{"compound": "InGaZnO4", "space_group": "P2/m", "system": "Zn on Ga's site next to a vacancy of O, Ga and Zn ordered in rows, charge 0, spin 1/2, on the O site with 2 Ga and 2 Zn at a mean 1.99 Å, about Cs symmetry, nucleus: In with 6 O at 2.16 to 2.21 Å, 4.86 Å from the atom with the most spin, mean of 2 alike", "method": "DD-PBE0 on HSE06 geometries", "remark": "this charge is never the stable one; the isotropic part lacks core polarization", "Fermi contact hyperfine parameter a of ¹¹⁵In [MHz]": 53.8, "anisotropic ¹¹⁵In hyperfine interaction constant b (A∥ = a + 2b) [MHz]": 0.85}
{"compound": "Cd-substituted GaP (F-43m, Ga-site dopant fraction 6.25%, dopant concentration 1.5×10²¹ cm⁻³)", "system": "neutral dopants on a regular lattice, r2SCAN cell of the dopant-free crystal, SOC off", "method": "HSE06 on r2SCAN geometries", "remark": "not checked against measurements", "Fermi energy measured down from the top of the valence band in the dopant-free host with as many holes and a uniform neutralizing background [eV]": 0.346}
{"compound": "Co diffusion along the symmetric tilt grain boundary of hcp Ru with boundary plane (202̄1) and tilt axis [12̄10]", "method": "RPBE", "remark": "the same calculation in r2SCAN missed its lab check", "segregation energy from the energetically most favorable site in bulk ruthenium (negative if exothermic) [eV]": -0.28}
{"compound": "(101̄0) face of beta-Si₃N₄ carrying 4.5 NH₂ sites and 4.5 NH sites per nm²", "system": "band of the N-H stretch of hydrogen-bonded NH2 bonded to Hf and Si (one mode per cell) at the reacting site after the step N-H* + HfCl4 → N-HfCl3* + HCl, 1.3 nm² supercell", "method": "r2SCAN+rVV10", "remark": "such values missed their lab check in r2SCAN+rVV10; the product may have lower forms", "harmonic normal-mode frequency [cm⁻¹]": 3018, "harmonic frequency ω of the deuterated analog (D for H) [cm⁻¹]": 2202}
{"compound": "aluminum antimonide", "space_group": "F4̄3m", "system": "Pt in an interstitial position", "method": "r2SCAN+rVV10 with HSE06 band edges", "remark": "a lower state may be missing; such peaks were too low in GaN", "vertical emission energy for radiative hole capture by the -2 state [eV]": 1.24}
{"compound": "LaAlO₃ in the amorphous state", "system": "one N2 molecule, closest guest–host pair N···O at 2.56 Å, in one cell's bottleneck centred 1.44 Å from the nearest atom of the glass without the guest", "method": "r2SCAN on r2SCAN+rVV10 geometries", "remark": "not checked against measurements; a learned potential made the glass; bonds of the glass change; what the saddle joins is unconfirmed; the barrier is only a lower bound for its path; a lower path may be missing; counted from a lower form of the glass; the top is approximate, as no saddle converged", "diffusion activation energy ED (maximum along the most favourable pathway through the glass, measured from the most stable site) [eV]": 2.41}
{"compound": "outward diffusion of Cl at the Al-terminated γ-TiAl(110) surface", "system": "indices of the four-atom cell, 1.5 Cl atoms/nm², from its most stable site 2.15 to 5 Å deep to that up to 2.15 Å deep", "method": "RPBE + harmonic transition-state theory on rescaled rev-vdW-DF2 geometries and vibrations", "remark": "not checked against measurements; metastable, as a structure with a displaced host atom lies lower; the saddle leads to a state with a displaced host atom", "lg(k/s⁻¹) at 200 °C": -2.1, "lg(k/s⁻¹) at 300 °C": 0.5, "lg(k/s⁻¹) at 400 °C": 2.4}
{"compound": "4H-silicon carbide", "system": "pair made of Mg at the Si position and Ga at the Si position, 4H polytype, charge 0, Cs symmetry, local vibrational mode: the 2nd highest of 3, mostly of atoms other than the defect's Mg, in a phonon gap", "method": "DFT (r2SCAN)", "remark": "its lab check passed, but had no case like this", "mode frequency (harmonic) [cm⁻¹]": 652, "harmonic vibrational wavenumber after ²⁴Mg → ²⁶Mg substitution of the defect Mg atom [cm⁻¹]": 652}
{"compound": "gaseous SeH(hmds)", "system": "name: (bis(trimethylsilyl)amido)hydridoselenium", "method": "binary-encounter-Bethe (BEB) theory on Hartree-Fock orbitals with an ωB97M-V threshold", "remark": "this method missed its lab check", "maximum total electron-impact ionization cross section [Å²]": 29.6}
{"compound": "niobium phosphide", "space_group": "I4₁md", "system": "unsupported 1.09-nm-thick nanosheet with (112) faces, made, thickness: 10 atomic layers, non-equivalent faces, top termination: Nb, top-side adsorbate: F (ordered, 3.4 atoms/nm²), T = 300 K, J ∥ [11̄0]", "method": "RPBE on rescaled r2SCAN geometries", "remark": "not checked against measurements; functionals differ widely on its moments", "ballistic conductance divided by width (Gb/W) [G₀/nm]": 3.08, "area-normalized ballistic conductance [×10¹⁵ S/m²]": 0.217, "(G_bal/A)/(G_bal/A)_bulk": 3.17, "bulk-normalized conductivity (CRTA, same τ as bulk)": 1.34, "majority-spin ballistic conductance fraction G_maj/(G_maj + G_min) [%]": 55, "ballistic conductance normalized to the clean-film value in the same crystallographic direction": 0.870}
{"compound": "α-quartz SiO2", "space_group": "P3221", "system": "Zr on Si's site next to interstitial F, charge 0, spin 1/2, about C1 symmetry, nucleus: Si with 4 O at 1.61 Å, 3.32 Å from the atom with the most spin", "method": "PBEsol on HSE06 geometries", "N↑ − N↓ in the atom's Voronoi cell [electrons]": 0.000}
{"compound": "ZrSi2", "space_group": "Cmcm", "system": "off-center N on Si's site, the 4c Si site whose nearest neighbor is Si at 2.60 Å", "method": "DFT (r2SCAN)", "remark": "not checked against measurements", "relative formation energy of N (most stable site = 0) under extreme Zr-rich conditions, at which a native defect forms at no energy cost [eV]": 0.92, "relative formation energy of N (most stable site = 0) under extreme Si-rich conditions, at which a native defect forms at no energy cost [eV]": 3.07, "defect formation energy relative to the lowest-energy N site, with chemical potentials halfway between their extremes [eV]": 0.92}
{"compound": "unsupported 6-cation-layer Hf₀.₅Zr₀.₅O₂ (001) slab cleaved from the antipolar Pbca phase", "system": "indexed on a 10.0 × 5.2 × 5.1 Å cell, Hf and Zr in alternate planes, bare, doped with 2 N for O and 1 O vacancy per 53 Å² cell, dopants in the second cation layer", "method": "PBEsol on r2SCAN+rVV10 geometries", "remark": "not checked against measurements; includes a lasting rearrangement of the host; includes a move of the O vacancy to the surface", "energy of solution of nitrogen from NH₃, releasing H₂O [eV per N]": 2.375, "dopant-induced shift in the vacuum-level step ΔE_vac (dopant side minus far side) [eV]": 0.53}
{"compound": "amorphous ternary oxide containing gallium and zinc in a mole ratio of 1 to 1", "system": "O atom (bonded to 4 Zn; 2.69 Å from the defect) at interstitial H (charge -1; as H on metal; nearest metals Zn at 1.7 Å, Ga at 1.8 Å, Zn at 2.6 Å, Ga at 2.7 Å and Zn at 2.7 Å)", "method": "DFT (r2SCAN)", "remark": "such values missed their lab check; a learned potential made the glass; usually not the lowest form at this charge", "electric quadrupole coupling constant C_Q of the O-17 nucleus [MHz]": -3.18, "asymmetry parameter of the nuclear quadrupole interaction": 0.77}
{"compound": "zinc-blende gallium arsenide", "space_group": "F4̄3m", "system": "pair made of Mg at the Ga position and a Ga-on-As antisite, defect charge of -1", "method": "DFT (r2SCAN)", "remark": "such values missed their lab check; one k-point can split like atoms by about 0.3 eV", "initial-state chemical shift of the As 3d binding energy with respect to the defect-free host, averaged over 3 atoms located 3.3 Å from the center of the defect [eV]": -0.58, "initial-state chemical shift of the As 3d binding energy with respect to the defect-free host, averaged over 3 atoms located 4.9 Å from the center of the defect [eV]": -0.18}
{"compound": "amorphous ternary oxide containing indium and zinc in a mole ratio of 2 to 1", "system": "Zn atom (bonded to 4 O; 3.83 Å from the defect) at interstitial H (charge -1; as a hydroxyl; nearest metals Zn at 2.5 Å, Zn at 2.6 Å, Zn at 2.6 Å, In at 2.7 Å and In at 2.8 Å)", "method": "LAK on r2SCAN geometries", "remark": "such values missed their lab check; a learned potential made the glass; it may ionize in a larger cell; metals trap two of the electrons, and in HSE06 such forms are almost never as stable as charge +1", "zinc-67 quadrupolar coupling C_Q [MHz]": 26.2}
{"compound": "wurtzite AlN", "space_group": "P63mc", "system": "Cl on N's site, net spin 0 μB at charge 0 and 1 μB at charge -1", "method": "HSE06 + one-dimensional multiphonon theory", "remark": "such values missed their lab check badly, and real capture can be far faster", "direct multiphonon electron capture cross-section at 300 K, charge state 0 [cm²]": 1.3e-19, "direct multiphonon electron capture cross-section at 150 K, charge state 0 [cm²]": 1.1e-19, "direct multiphonon electron capture cross-section at 450 K, charge state 0 [cm²]": 1.6e-19, "electron capture coefficient Cn at 300 K by direct multiphonon capture, initial charge state 0 [cm³/s]": 2.8e-12, "local Arrhenius activation energy of the electron-capture cross-section σn at about 300 K, trap charge 0 before capture [eV]": 0.01}
{"compound": "bare β-Ga₂O₃(010)", "system": "ordered monolayer of the carboxylic acid C19H38O2 (R-COOH → RCOO* + H*, R = octadecyl, H* on a surface anion), 1.46 molecules/nm², 1 per cell", "method": "r2SCAN+rVV10 on rev-vdW-DF2 geometries", "remark": "this kind of calculation missed its lab check; such changes were mostly too negative", "work function shift ΔΦ on coating (vacuum-level step, excluding band bending) [eV]": -1.29}
{"compound": "rhombohedral bismuth telluride", "space_group": "R3̄m", "system": "Na in an interstitial position, chemical potentials referenced to the elemental phases", "method": "rev-vdW-DF2 with HSE06 band edges", "remark": "a lower state may be missing; not checked against measurements", "formation energy (EF = Eg/2) [eV]": -0.94, "ground-state defect charge for EF − EV = Eg/2 [e]": 1}
{"compound": "AlF₃/α-AlF₃(011̄2) with one AlF₃ unit added", "system": "ligand transfer F* + SiI(CH3)3 → I* + SiF(CH3)3, which hands I to the added Al atom (originally bonded to 5 F), surface unit cell of 1.92 nm²", "method": "r2SCAN+rVV10", "remark": "the product has a lower form", "length of the I–Al bond formed in the reaction, in the product geometry [angstrom]": 2.44}
{"compound": "rock-salt magnesium oxide", "system": "Pt at the Mg position, charge 0, spin 1, about Oh symmetry, nucleus: O with 5 Mg at 2.02 to 2.12 Å and 1 Pt at 2.23 Å, 2.23 Å from the atom with the most spin, mean of 6 alike", "method": "hybrid DFT (HSE06)", "isotropic ¹⁷O hyperfine constant A_iso [MHz]": -38.0, "electron–nuclear dipolar coupling constant T for ¹⁷O (A∥ = A_iso + 2T) [MHz]": -9.21, "¹⁷O nuclear quadrupole coupling e²Qq/h [MHz]": -2.93, "nuclear quadrupole coupling asymmetry η": 0.00, "N↑ − N↓ in the atom's Voronoi cell [electrons]": 0.103, "s contribution to the site's PAW-sphere spin magnetisation [electrons]": 0.009}
{"compound": "bixbyite indium oxide", "system": "Pt at the In position, S₆-symmetric In site, q = +2, 1 unpaired electron(s), no free-carrier scattering", "method": "r2SCAN + T-matrix and Boltzmann transport", "remark": "this method missed its lab check on dopants that give free carriers; the defect's scattering is probably a little low; leaves out scattering by the defect's spin or reorientation; sensitive to a small gap between the defect's levels", "threshold defect concentration (10% decrease in lattice thermal conductivity κ_lat, 300 K) [cm^-3]": 1.2e+20}
{"compound": "iridium oxide", "space_group": "P4₂/mnm", "system": "Sn diffusing by the vacancy mechanism, substitutional on the Ir site, paired with V_Ir", "method": "optB86b-vdW on r2SCAN geometries", "remark": "the same calculation in r2SCAN missed its lab check; a structure wasn't relaxed in its final electronic state", "Q at fixed vacancy concentration [eV]": 4.54}
{"compound": "amorphous In-Ga-Zn-O (In:Ga:Zn = 5:1:6)", "system": "O atom (bonded to 1 In, 1 Ga and 1 Zn; 3.14 Å from the defect) at an O vacancy holding two H (charge +2; as one H on metal and a hydroxyl; the missing O was bonded to 2 In and 1 Ga; nearest metals Ga at 1.8 Å, In at 2.3 Å, In at 2.4 Å, Zn at 3.4 Å and Zn at 3.7 Å)", "method": "HSE06 on r2SCAN geometries", "remark": "such values missed their lab check; a learned potential made the glass", "electric quadrupole coupling constant C_Q of the O-17 nucleus [MHz]": 4.54}